rev-vdW-DF2//r²SCAN+rVV10 predicts that CH4 on 1 ML H-capped Si(111) (one H atop each top Si) (undissociated, 0.87 molecules/nm²) (remark: not checked against measurements) has a ΔE_ads (negative means binding) of -0.09 eV.